Task: estimate the ωB97M-V//ωB97X-D3(BJ) result for the gas-phase electron-impact dissociative ionization Rh(C2H4)(CO) + e⁻ → CO⁺ + Rh(C2H4) + 2e⁻ (remark: not checked against measurements).
Answer: minimum energy thermochemically required for the reaction at 0 K 15.75 eV

Q: What does r²SCAN on r²SCAN+rVV10 geometries give for H⁺ attached to O at the 180° (100) DW in polar o-phase HfO2 (Pca2_1) (with the tetragonal pattern reversed and the polar layers in register, charge +1, defect at (0.25, 0.75, 0.25) of the non-polar parent's cell, 3-fold O site, one defect per 51 Å² of wall, wall moving with oxygen crossing the cation plane) (remark: not checked against measurements; uncorrected for its images' field, which can attract the wall)?
A: The activation energy of the single wall step that crosses the defect, taken in the easier direction is 0.003 eV, the energy barrier for the DW to step through the point defect, hard direction of motion is 0.219 eV, the overall energy barrier for the domain wall to pass the defect, easier direction is 0.456 eV and the overall energy barrier for the domain wall to pass the defect, harder direction is 0.462 eV.

Task: estimate the PBEsol on r²SCAN+rVV10 geometries result for a free-standing (110) film of 5 cation layers cut from α-PbO2-type (Pbcn) SnO2 (indexed on a 4.7 × 5.7 × 5.2 Å cell, bare) (remark: not checked against measurements).
Answer: surface formation energy (mean of both faces) 1.4 J/m², relative energy with respect to the bulk rutile phase (P42/mnm) 369.6 meV per cation, bulk energy difference ΔE (parent crystal minus P42/mnm rutile) 42.4 meV per cation and vacuum-level difference ΔE_vac between the two sides (absolute value) 0.00 eV

Task: estimate the r²SCAN + spin-orbit coupling result for La2Al3Ge4 (space group Cmce, no. 64) (structure optimized with r2SCAN, axes chosen so that b > c > a).
Answer: specific Sharvin conductance, (001) plane 0.220 ×10¹⁵ S/m², specific Sharvin conductance, (100) plane 0.340 ×10¹⁵ S/m², specific Sharvin conductance, (010) plane 0.168 ×10¹⁵ S/m², specific Sharvin conductance, (110) plane 0.328 ×10¹⁵ S/m², specific Sharvin conductance, (101) plane 0.321 ×10¹⁵ S/m² and specific Sharvin conductance, (011) plane 0.206 ×10¹⁵ S/m²

Q: What does r²SCAN+rVV10 give for the band of the symmetric C-H stretch of CH3 bonded to N (2 modes per cell) at the reacting site after the step SiMe3(NMe2) → SiMe3* + NMe2* on bare AlN(10-10) (A_cell = 0.9 nm²) (remark: not checked against measurements; the product may have lower forms)?
A: The IR intensity per cell with the field normal to the surface is 13 km/mol.

Task: estimate the HSE06 on r²SCAN geometries result for an additional aluminum atom in the amorphous GeO2 matrix (most stable site in each amorphous cell, cell-averaged) (remark: not checked against measurements; a learned potential made the glass).
Answer: (+3/+1) defect level above the top of the valence band 1.87 eV

Task: estimate the optB88-vdW//rev-vdW-DF2 result for Al(C2H5)3/NiAl(110) (Al/Ni termination, Cp precoverage 3.0 nm⁻²) (lateral cell area: 1.64 nm²) (remark: the same calculation in rev-vdW-DF2 missed its lab check on clean surfaces).
Answer: adsorption energy ΔE_ads (exothermic negative) -1.12 eV

Q: What does optB88-vdW//rev-vdW-DF2 give for the elementary step MoF2* + H* → MoF* + HF* on Mo(111) (remark: the same calculation in rev-vdW-DF2 missed its lab check)?
A: The ΔE‡ from the separately adsorbed reactants is 1.77 eV.